Simulation summary

LAK predicts that AuBe5 (F-43m) (r2SCAN structure) has a Sharvin conductance per unit area through the (001) plane of 0.572 ×10¹⁵ S/m², a Sharvin conductance per unit area through the (110) plane of 0.557 ×10¹⁵ S/m² and a Sharvin conductance per unit area through the (111) plane of 0.555 ×10¹⁵ S/m².